- Cr$_{12}$Ga$_2$Sn (space group #87): DFT-PBEsol K$_0$ 237 GPa